{"compound": "RuSiO3", "space_group": "C2/c", "system": "no spin", "method": "r2SCAN", "formation energy from the elements [eV atom⁻¹]": -1.76}
{"compound": "GeSb2Se7", "space_group": "P-1", "method": "r2SCAN+rVV10", "atomic volume [A^3/atom]": 29.9}